DFT results

1. WSiC2(11-20) surface [R3m], 9.3 Å thick layer: DFT (PBEsol) mean NN distance 1.898 Å, separation of the film's two opposite outermost atomic planes 8.029 Å, min. internuclear distance 1.804 Å
2. PtCu3(111) surface [Pm-3m], 8.6 Å thick layer: DFT (PBE) mean NN distance 2.603 Å, separation of the film's two opposite outermost atomic planes 6.438 Å, min. internuclear distance 2.590 Å
3. TiVC2 [P4/mmm], (110) surface, 8.4 Å film: DFT (PBEsol) mean NN distance 2.038 Å, separation of the film's two opposite outermost atomic planes 6.410 Å, min. internuclear distance 1.922 Å
4. FeCo2Ni3(100) surface [C2/m], 4.0 Å thick layer: DFT (PBEsol) mean NN distance 2.375 Å, separation of the film's two opposite outermost atomic planes 2.058 Å, min. internuclear distance 2.361 Å
5. rock-salt NbC [Fm-3m], (001) surface, 13.4 Å film: DFT (PBE) mean NN distance 2.181 Å, separation of the film's two opposite outermost atomic planes 11.28 Å, min. internuclear distance 2.075 Å
6. Pb5S4Se(11-20) surface [R-3m], 8.4 Å thick layer: DFT (PBEsol) mean NN distance 2.744 Å, separation of the film's two opposite outermost atomic planes 6.332 Å, min. internuclear distance 2.726 Å
7. PtSn4(001) surface [Ccce], 6.4 Å thick layer: DFT (PBEsol) mean NN distance 2.638 Å, separation of the film's two opposite outermost atomic planes 4.949 Å, min. internuclear distance 2.623 Å
8. rutile VO2 [P42/mnm], (001) surface, 5.7 Å film: DFT (PBE) mean NN distance 1.782 Å, separation of the film's two opposite outermost atomic planes 4.491 Å, min. internuclear distance 1.750 Å
9. Pt2Si [P-62m], (10-10) surface, 16.9 Å film: r2SCAN meta-GGA mean NN distance 2.411 Å, separation of the film's two opposite outermost atomic planes 15.15 Å, min. internuclear distance 2.292 Å
10. WTiO4(100) surface [I-4m2], 3.9 Å thick layer: DFT (PBEsol) mean NN distance 1.848 Å, separation of the film's two opposite outermost atomic planes 2.901 Å, min. internuclear distance 1.767 Å
11. Cd2NF(11-20) surface [R-3m], 6.9 Å thick layer: DFT (PBEsol) mean NN distance 2.246 Å, separation of the film's two opposite outermost atomic planes 5.067 Å, min. internuclear distance 2.157 Å
12. CdZn3O4(11-20) surface [P3m1], 8.4 Å thick layer: DFT (PBE) mean NN distance 1.975 Å, separation of the film's two opposite outermost atomic planes 7.379 Å, min. internuclear distance 1.875 Å
13. Sc2AlInN4(010) surface [Cm], 4.7 Å thick layer: DFT (PBEsol) mean NN distance 1.991 Å, separation of the film's two opposite outermost atomic planes 3.582 Å, min. internuclear distance 1.837 Å
14. Li2Ag5(100) surface [C2/m], 4.9 Å thick layer: DFT (PBE) mean NN distance 2.821 Å, separation of the film's two opposite outermost atomic planes 4.064 Å, min. internuclear distance 2.807 Å
15. CuAl2-type AgIn2(101) surface, 6.7 Å thick layer: DFT (PBE) mean NN distance 2.893 Å, separation of the film's two opposite outermost atomic planes 5.239 Å, min. internuclear distance 2.851 Å
16. Mn2SiGe(100) surface [P2_1], 4.6 Å thick layer: DFT (PBEsol) mean NN distance 2.381 Å, separation of the film's two opposite outermost atomic planes 3.258 Å, min. internuclear distance 2.332 Å
17. CoCuTe4(001) surface [P2_1/c], 6.3 Å thick layer: DFT (PBEsol) mean NN distance 2.520 Å, separation of the film's two opposite outermost atomic planes 4.913 Å, min. internuclear distance 2.477 Å
18. NiCu5 [C2/m], (010) surface, 7.2 Å film: DFT (PBE) mean NN distance 2.496 Å, separation of the film's two opposite outermost atomic planes 5.404 Å, min. internuclear distance 2.482 Å
19. zinc-blende ZnSe(110) surface, 11.8 Å thick layer: DFT-LDA mean NN distance 2.373 Å, separation of the film's two opposite outermost atomic planes 10.19 Å, min. internuclear distance 2.347 Å
20. CuSe (copper monoselenide) [Pmmn], 2D sheet, 1-layer slab: PBE+D3(BJ) mean NN distance 2.414 Å, thickness between the outermost atoms 3.727 Å, a-axis length 2.806 Å, lattice constant b 3.900 Å
21. Ti2WSi6 [C222], (001) surface, 19.4 Å film: DFT (PBEsol) mean NN distance 2.542 Å, separation of the film's two opposite outermost atomic planes 17.37 Å, min. internuclear distance 2.519 Å
22. Pt2GeSi(010) surface [Pmc2_1], 12.0 Å thick layer: DFT (PBEsol) mean NN distance 2.405 Å, separation of the film's two opposite outermost atomic planes 10.53 Å, min. internuclear distance 2.329 Å
23. InBi (indium bismuthide) [P4/nmm], (100) face, 14.7 Å thick layer: DFT (PBEsol) mean NN distance 3.131 Å, separation of the film's two opposite outermost atomic planes 12.19 Å, min. internuclear distance 3.095 Å
24. CaTlScN2(11-20) surface [R3m], 3.4 Å thick layer: DFT (PBEsol) mean NN distance 2.063 Å, separation of the film's two opposite outermost atomic planes 1.733 Å, min. internuclear distance 1.909 Å